Calculated properties

| crystal | theory | remark | log10 of the forward rate constant in s⁻¹ (200 °C) | log10 of the forward rate constant in s⁻¹ (300 °C) | log10 of the forward rate constant in s⁻¹ (400 °C) | log10 of the backward rate constant in s⁻¹ (300 °C, per site at unit coverages) | log10 of the reaction probability per collision from the gas (300 °C) |
|---|---|---|---|---|---|---|---|
| H atom transfer from adsorbed CH3CCH to the Si-terminated NiSi2(111) surface, leaving CH3CC* | harmonic transition-state theory on rev-vdW-DF2 | this method missed its lab check on barriers | 0.1 | 2.5 | 4.2 | 7.6 | -0.3 |